When a (33$\bar{1}$) slab of Be$_2$MgSe$_3$ in Cc is calculated with r2SCAN, the surface formation energy is 0.50 J m-2.
We ran r2SCAN on the (100) surface of CaRhBi2 in P4/nmm and found that its surface formation energy is 0.55 J m-2.